Computed values

Compound	Space group	System	Method	Remark	Result
(010)-oriented ordered PbZr0.5Ti0.5O3 surface	Cm, No. 8	terminated by half a layer of O over Pb2ZrTiO2	r²SCAN	-	calculated energy gap at the surface 2.98 eV
Bi2Ti4O11	C2/c	F on O's site, site 8f at 0.18 0.26 0.72	r2SCAN with HSE06 band edges	further charges may be stable	number of singly occupied orbitals in the +1 charge state 0.00; number of singly occupied orbitals in the 0 charge state 1
(100)-oriented TiNbIr2 surface	P4/mmm, No. 123	terminated by half a layer of Ir over TiNb	r²SCAN	-	change in distance of the outermost Ir atoms from the slab midplane on relaxation -0.25 angstrom
sodium metaphosphate	P-1, No. 2	O self-interstitial (O_i), under the most favorable growth conditions for the defect	r2SCAN with HSE06 band edges	-	defect formation enthalpy with the Fermi energy at midgap 2.32 eV
Y5Ge3	P6_3/mcm, No. 193	neutral Y monovacancy (V_Y), 4d site at (1/3, 2/3, 0), Y-rich limit	r²SCAN	-	ΔE_f 1.99 eV
Sc2SeS2	Immm	F on S's site, in the growth that favours it most	r2SCAN with HSE06 band edges	-	defect formation enthalpy with the Fermi energy at midgap 0.37 eV
beta-MoSi2	P6222	self-trapped electron	r²SCAN	no self-trapped carrier was found	energy gain of the trapped state over the delocalized state 0.00 eV
(10-10)-oriented Ba10Al3Ge7 surface	P6_3/mcm, No. 193	terminated by 2 Ge over 2 Ba	r²SCAN	-	direction-averaged surface stress (tensile positive) 0.0 N/m